Calculations on an isolated neutral Ca–Tc atom pair (collision: head-on, energy: CM frame, electronic state: lowest found) with scalar-relativistic MP2 (remark: not checked against measurements) yield a minimum interatomic separation R_min in a collision at 30 eV of 1.284 Å, a minimum interatomic separation R_min in a collision at 100 eV of 1.026 Å, a minimum interatomic separation R_min in a collision at 300 eV of 0.804 Å, a minimum interatomic separation R_min in a collision at 1000 eV of 0.574 Å and a minimum interatomic separation R_min in a collision at 3000 eV of 0.3931 Å.

With scalar-relativistic CCSD(T), we obtain for an isolated neutral He–Sn atom pair (collision: head-on, energy: CM frame, electronic state: lowest found) (remark: not checked against measurements) a minimum interatomic separation R_min in a collision at 1000 eV of 0.2832 Å and a minimum interatomic separation R_min in a collision at 3000 eV of 0.1605 Å.

With scalar-relativistic PBE0, we obtain for an isolated pair of neutral He and Ta atoms (lowest electronic state found, head-on collision, by centre-of-mass energy) (remark: not checked against measurements) a minimum interatomic separation R_min in a collision at 300 eV of 0.4695 Å, a minimum interatomic separation R_min in a collision at 1000 eV of 0.2962 Å and a minimum interatomic separation R_min in a collision at 3000 eV of 0.1823 Å.

With scalar-relativistic ωB97M-V, we obtain for an isolated neutral K–Tc atom pair (collision: head-on, energy: CM frame, electronic state: lowest found) (remark: not checked against measurements) a minimum interatomic separation R_min in a collision at 1000 eV of 0.567 Å and a minimum interatomic separation R_min in a collision at 3000 eV of 0.3883 Å.

With scalar-relativistic r2SCAN, we obtain for an isolated neutral Ti–La atom pair (collision: head-on, energy: CM frame, electronic state: lowest found) (remark: not checked against measurements) a minimum interatomic separation R_min in a collision at 300 eV of 0.858 Å, a minimum interatomic separation R_min in a collision at 1000 eV of 0.610 Å and a minimum interatomic separation R_min in a collision at 3000 eV of 0.4337 Å.

Calculations on an isolated neutral Mo–Hf atom pair (collision: head-on, energy: CM frame, electronic state: lowest found) with scalar-relativistic Hartree-Fock (remark: not checked against measurements; lacks spin-orbit coupling, which matters here) yield a minimum interatomic separation R_min in a collision at 3 eV of 2.005 Å, a minimum interatomic separation R_min in a collision at 10 eV of 1.666 Å, a minimum interatomic separation R_min in a collision at 30 eV of 1.420 Å and a minimum interatomic separation R_min in a collision at 100 eV of 1.160 Å.

Calculations on an isolated pair of neutral Zn and Rh atoms (lowest electronic state found, head-on collision, by centre-of-mass energy) with scalar-relativistic Hartree-Fock (remark: not checked against measurements) yield a minimum interatomic separation R_min in a collision at 1 eV of 2.161 Å, a minimum interatomic separation R_min in a collision at 3 eV of 1.920 Å, a minimum interatomic separation R_min in a collision at 10 eV of 1.629 Å, a minimum interatomic separation R_min in a collision at 30 eV of 1.362 Å, a minimum interatomic separation R_min in a collision at 100 eV of 1.078 Å and a minimum interatomic separation R_min in a collision at 300 eV of 0.836 Å.

Calculations on an isolated neutral Co–Ru atom pair (collision: head-on, energy: CM frame, electronic state: lowest found) with scalar-relativistic r2SCAN (remark: not checked against measurements; r2SCAN's free Co atom has a configuration that isn't the lowest in CCSD(T)) yield a minimum interatomic separation R_min in a collision at 1 eV of 1.637 Å, a minimum interatomic separation R_min in a collision at 3 eV of 1.563 Å, a minimum interatomic separation R_min in a collision at 10 eV of 1.413 Å, a minimum interatomic separation R_min in a collision at 30 eV of 1.231 Å, a minimum interatomic separation R_min in a collision at 100 eV of 1.009 Å and a minimum interatomic separation R_min in a collision at 300 eV of 0.802 Å.